{"formula": "orthorhombic Sn2Cd2Se3Te", "sg": "Pmmm", "xc": "PET-OMat-S (machine-learned potential)", "shear modulus (Hill average) [GPa]": 23.18, "Young's modulus (Hill average) [GPa]": 59.87}
{"formula": "rock-salt LiBr", "sg": "Fm-3m", "expt.": "shear modulus 14.7 GPa (rock salt, 300 K, Hill average of single-crystal elastic constants, ultrasonic pulse), Young's modulus 37.67 GPa (NaCl structure, polycrystal, 298 K, Voigt-Reuss-Hill average of single-crystal constants, from single-crystal elastic constants), C11 39.4 GPa (rocksalt), C12 18.7 GPa (295 K), C44 19.1 GPa (rock salt, single crystal)", "xc": "PBE+D3(BJ)", "shear modulus (Hill average) [GPa]": 21.18, "Young's modulus (Hill average) [GPa]": 51.98, "elastic constant C11 [GPa]": 58.63, "elastic constant C12 [GPa]": 18.28, "elastic constant C44 [GPa]": 21.88}